First-principles data

Task: estimate the HSE06 result for Sr2CaPd4Sb3 (space group P-4m2, #115).
Answer: density of states within about 0.4 eV of the Fermi energy 0.350 states/eV per atom

Q: What does SCAN+rVV10 give for a neutral Al-on-Ru antisite in RuCoCu2Al6 (space group P3m1) (40-atom cell)?
A: The density of states within about 0.4 eV of the Fermi energy is 0.272 states/eV per atom.

Task: estimate the MS-PBEl result for YIrO4 (space group P2_1/c, #14).
Answer: density of states within about 0.4 eV of the Fermi energy 0.574 states/eV per atom

Q: What does PBEsol give for the neutral N_i defect in Sc2Pd5Al (space group Pbam, #55) (32 atoms per supercell)?
A: The density of states within about 0.4 eV of the Fermi energy is 0.408 states/eV per atom.

Task: estimate the HSE06+D3(BJ) result for Hf2Nb2S7Te (space group Cm, #8).
Answer: density of states within about 0.4 eV of the Fermi energy 0.364 states/eV per atom

Task: estimate the HISS result for the neutral V_Si defect (site 2 of 7) in ordered Si3.5Ge1.5C2 (space group P1, #1) (28 atoms per supercell).
Answer: density of states within about 0.4 eV of the Fermi energy 0.142 states/eV per atom

Q: What does HISS give for Ti5MoC4Si2 (space group P3m1, #156)?
A: The density of states within about 0.4 eV of the Fermi energy is 0.220 states/eV per atom.

Task: estimate the LDA result for CdSe (space group C2, #5).
Answer: density of states within about 0.4 eV of the Fermi energy 0.056 states/eV per atom